DFT results

crystal & space group & case & method & calculated band gap [eV] & observed \\
\hline
orthorhombic O8Se2TeTi & Ibca, #73 & - & r2SCAN+rVV10 & 2.88 & - \\
KYCd2Te4 & P-3m1 & start: r²SCAN & GW (G0W0 from r2SCAN) & 2.37 & - \\
rhombohedral Ge4SnTe5 & R3m, #160 & - & r2SCAN+rVV10 & 0.47 & - \\
AlN & Pnnm & - & hybrid DFT (HSE06) & 5.43 & AlN (wurtzite, P63mc): band gap 6.2 eV (300 K, direct) \\